DFT-PBEsol run on (101)-oriented alpha-cristobalite SiO2 with 4.9 Q3 Si-OH surface sites per nm², band of the O-H stretch of OH bonded to Si (one mode per cell) at the reacting site before the step Ga-O-H* + HfCl4 → Ga-O-HfCl3* + HCl (earlier: GaMe3 binds at O-H and loses Me as CH4, then H2O replaces the grafted group's Me with OH, releasing CH4 (twice)), cell covering 1.6 square nanometres (remark: such values missed their lab check in r2SCAN+rVV10; another conformer than in r2SCAN+rVV10) finished: harmonic wavenumber = 3606 cm-1